DFT results

C19H14ClCuN3O [P-1, No. 2]
functional: r²SCAN+rVV10
electrons per atom (filled shells, C 2p): 2.8
band centre from the valence band top (filled shells, C 2p): -5.14 eV
electrons per atom (filled shells, O 2p): 4.6
band centre from the valence band top (filled shells, O 2p): -4.43 eV
electrons per atom (filled shells, Cl 3p): 5.6
band centre from the valence band top (filled shells, Cl 3p): -2.29 eV